Q: What does HSE06@PBE give for a (11$\bar{2}$0) slab of rhombohedral CdHgS$_2$ in R3m (4.1 Å thick film)?
A: The electron affinity is 3.9 eV.